First-principles data

transition-state theory on r²SCAN+rVV10 (no better than guessing on published processes) predicts that the initial uptake of MoCl5 after the inhibitor 1,3-dimethylimidazol-2-ylidene (100 Pa; a layer with a one-molecule gap in each cell wherever it stays) on uncovered Mo(110) vs. NH2/NH-terminated amorphous Si3N4 (4.3 and 4.3 per nm² respectively) (precursor at 10 Pa) (remark: this method missed its lab check on sticking probabilities; first steps on ideal surfaces, not a film's selectivity; one patch of a glass that a learned potential made; the slab has a lower form; this approach missed its lab check on selectivity; uptake on Mo(110) may be too high; uptake on Si3N4 may be too high) has a log10 of the uptake rate on Mo(110) over that on Si3N4 (250 °C) of 0.0, a log10 of the uptake rate on Mo(110) over that on Si3N4 (400 °C) of 0.1 and a log10 of the uptake rate on Mo(110) over that on Si3N4 (550 °C) of 0.5.